DFT (LDA) run on trigonal BaSi2 (P-3m1), -0.75% biaxial strain in the (11-20) plane finished: density of states within about 0.2 eV of the Fermi level = 0.340 states/eV per atom, mean Fermi velocity = 5.771 10⁵ m/s
DFT (LDA) run on Pt-Co compound PtCo3 (Pm-3m) finished: density of states within about 0.2 eV of the Fermi level = 1.262 states/eV per atom, spin polarisation near the Fermi level = -51.18 %, largest spin moment on one atom = 1.604 μB, magnetocrystalline anisotropy (positive for an easy axis) = 0.000 meV/atom, magnetocrystalline anisotropy per volume (positive for an easy axis) = 0.000 MJ/m³, orbital moment of the most magnetic element = 0.074 μB; vs observed: PtCo3 (phase not stated): magnetic anisotropy constant = 2 MJ/m³ (chemically ordered)
DFT-r2SCAN run on V3CP (Cmcm), -1% biaxial strain in the (001) plane finished: density of states within about 0.2 eV of the Fermi level = 0.686 states/eV per atom, energy relative to the unstrained cell = 2.606 meV/atom, mean in-plane stress, positive in tension = -3.848 GPa
DFT-HSE06 run on ordered Ta0.5Nb0.5N (Pmma) finished: density of states within about 0.2 eV of the Fermi level = 0.122 states/eV per atom